{"compound": "Pb₂CuIn₃S₇", "space_group": "P1", "system": "spin polarization neglected", "method": "r2SCAN meta-GGA", "calculated band gap [eV]": 0.89}
{"compound": "Ba2HfSi2O8", "space_group": "P4bm", "method": "GW (G₀W₀@r²SCAN)", "calculated band gap [eV]": 7.08}